Simulation summary

According to DFT (r2SCAN), BeZnSi2P4 [I-42m] has a computed band gap of 1.10 eV.